Simulation summary

With GGA-PBEsol, we obtain for XA-type Fe₂CoSi a mean energy of a set of vacancies of 1.04 eV.
Calculations on Th5Ge4As (space group I4/m) with r²SCAN+rVV10 yield an elongation of the equilibrium shape of 1, a flatness of the equilibrium shape of 1, a mean surface energy of the equilibrium shape of 1.103 J/m², a formation energy of a 5 nm particle of -0.777 eV per atom and a sphericity of the equilibrium shape of 0.81.
With r2SCAN meta-GGA, we obtain for NiIn₃₁S₃₂ (space group Cm) a formation energy of -0.67 eV per atom.
Calculations on Er₂OsCd (space group P4/mmm) with r²SCAN+rVV10 yield a bulk modulus of 88 GPa.
With the study of a defect (r²SCAN, along one configuration coordinate), we obtain for the Zn_Al defect in CaAl₂O₄-II a width of the defect's emission band at half its height, at 300 K of 0.80 eV and a defect's Huang-Rhys factor of 27.5.
Calculations on Zr₃TaN₄ (space group Pm3̄m) with r2SCAN meta-GGA yield a formation energy of -1.68 eV per atom.
With r2SCAN meta-GGA, we obtain for the (101̄2) face of Ti₂PdN (space group P6₃/mmc) a surface energy of 1.98 J/m².
Calculations on the (001) surface of Y4Ga2O (space group I4/mmm) with r2SCAN meta-GGA yield a work function of 2.95 eV.
Calculations on the (0001) face of Re₃Fe₂Si₃ (space group P6₃/mcm) with r2SCAN meta-GGA yield a surface energy of 2.25 J/m².
Calculations on Pt₃In₂Bi (space group Cmcm) with r²SCAN+rVV10 yield a bulk modulus of 134 GPa.
With r2SCAN meta-GGA, we obtain for the (120) face of MgZnO₂ (space group Pna2₁) an ionization energy of 5.73 eV.
Calculations on Ru2Pt3 (space group I4/mmm) with r2SCAN meta-GGA yield a shear modulus of 124 GPa and a Young's modulus of 326 GPa.